Computed values

crystal, symmetry, theory, D(E) averaged from about 0.4 eV below to about 0.4 eV above EF [states/eV per atom]
NiSbS, P2_13, DFT-PBEsol, 0.455